Task: estimate the DFT-r2SCAN result for titanium at a substitutional site in Al (aluminum) (Fm-3m, no. 225).
Answer: magnetic moment on the Ti atom 0 μB, defect relaxation volume 0.7 Å^3 and shortest titanium-aluminum distance 2.80 Å